Calculated properties

Crystal & Space group & Case & Functional & Remark & Energy relative to the ordered Im$\bar{3}$m structure [meV/atom] \\
\hline
Co$_{3}$Fe$_{4}$Ni & P4/mmm & P4/mmm order with 33% unlike pairs & r2SCAN & doubtful: it includes the strain energy of another functional's geometry & -3.246 \\
CsRb3Au4 & P4/mmm & P4/mmm order with 33% unlike pairs & r2SCAN & - & -3.921 \\
Ru3RhAl4 & P4/mmm & P4/mmm order with 33% unlike pairs & PBEsol & - & -3.707 \\
Fe4Co3Pd & P4/mmm & P4/mmm order with 33% unlike pairs & EAM (force field) & - & -10.73 \\